Calculated properties

crystal, case, method, work function φ [eV]
FeNiB2, "(010) film, about 9 Å thick, orientation given in the ordered crystal's axes, with manganese in place of the outermost iron", PBEsol, 5.1